Simulation summary

Calculations on a neutral P atom on Si's site in 2×1 reconstruction of the clean Si(001) surface (2.36 nm² surface cell) with rev-vdW-DF2//r2SCAN+rVV10 (remark: r2SCAN+rVV10 missed its lab check) yield a surface-layer segregation energy, referenced to the ninth layer, negative if favourable of -0.92 eV, an E_seg(9→2), negative = favourable of -0.33 eV, a third-layer segregation energy between the dimer rows, referenced to the ninth layer, negative if favourable of -0.01 eV, a ΔE_seg (L9 → L3, sub-dimer-row site), <0 favourable of -0.44 eV, a segregation energy from the ninth to the fourth atomic layer (between the dimer rows), negative if favourable of -0.06 eV and a fourth-layer segregation energy under a dimer row, referenced to the ninth layer, negative if favourable of -0.46 eV.
With a collision-limit estimate on ωB97M(2)//PBE0-D3(BJ) with Lindemann falloff, we obtain for the gas-phase reaction WOCl3 → WOCl2 + Cl (remark: not checked against measurements; a ground state's spin is unsure) a common logarithm of an upper bound to k in s⁻¹ at 300 °C, N2 bath gas at 100 Pa of -17.2.
With r2SCAN+rVV10, we obtain for wz-AlN:Sr,Zr with 25% Sr and 25% Zr as percentages of all cation sites (cell and ions relaxed to zero stress, single Al24Sr12Zr12N48 SQS cell) an average Bader charge of Al of 2.47 e, an average Bader charge of Sr of 1.43 e, an average Bader charge of Zr of 2.23 e and an average Bader charge of N of -2.15 e.
Calculations on a Ge dangling bond (backed by three Ge) near the interface of Al2O3 on Ge(001) (0.3 Å into the Ge from interface 1, the upper (001) face of Ge against Al2O3, Fermi level at the VBM of Ge, against H2 molecules) with DFT (r2SCAN) (remark: one site in one model; includes a wider rearrangement of the stack; not checked against measurements) yield an E_form(q = +1) with respect to the H-passivated site of -0.74 eV.